a-GaZnO (Ga:Zn = 1:1), Ga atom (with a share of the trapped electrons; neighbours O at 1.90, 1.91 and 2.09 Å; nearest metal Zn at 2.52 Å; 1.62 Å from the defect) at an O vacancy (charge 0; the missing O was bonded to 2 Ga and 1 Zn; nearest metals Zn at 1.5 Å, Ga at 1.6 Å, Ga at 2.5 Å, Zn at 3.0 Å and Ga at 3.3 Å); DFT (r2SCAN) (remark: such values missed their lab check; a learned potential made the glass; the sign means little, as η is near 1); C_Q(⁷¹Ga): 31.9 MHz; EFG tensor asymmetry: 0.98
(2×2)-O/Ru(0001), 0.25 ML in hcp hollow sites, band of the skeletal bend at C bonded to three C, Pt and Ru (mixed with the skeletal bend at CH bonded to two C and Pt; Ru-C stretch of CH2 bonded to C and Ru; the 3rd highest in wavenumber of 4 such; one mode per cell) at the reacting site after the step Pt(MeCp)Me3 → C9H15Pt* + H* (Pt(MeCp)Me3 dissociates at a C-H bond of the ring's methyl), supercell cross-section 1.0 nm²; DFT (PBEsol) (remark: not checked against measurements; the product may have lower forms); infrared band strength per cell for out-of-plane polarisation: 6.7 km/mol
monoclinic O<sub>2</sub>Zr, fluorine–silicon defect pair (F<sub>O</sub>–Si<sub>Zr</sub>), charge 0, spin 1/2, on the O site with 4 Zr at a mean 2.21 Å, about C1 symmetry, nucleus: Zr with 7 O at 2.05 to 2.28 Å, 3.43 Å from the atom with the most spin; hybrid DFT (HSE06) (remark: this charge is never the stable one; the isotropic part lacks core polarization); axial hyperfine parameter b of ⁹¹Zr (defined by A∥ = a + 2b): -1.18 MHz
defect complex of an oxygen vacancy and an added hydrogen atom near the a-Al<sub>2</sub>O<sub>3</sub>/a-SiO<sub>2</sub> heterointerface, a-Al<sub>2</sub>O<sub>3</sub> side of interface 1, d = 5.2 Å; hybrid DFT (HSE06) (remark: one site in one model; includes a wider rearrangement of the stack; a lower structure may be missing; the passivant doesn't stay bonded at the defect; its depth differs with its charge; not checked against measurements); E<sub>B</sub>, positive when bound, relative to interstitial H 2.1 Å deep in amorphous Al<sub>2</sub>O<sub>3</sub>, E<sub>F</sub> = E<sub>VBM</sub> of amorphous Al<sub>2</sub>O<sub>3</sub>: 1.37 eV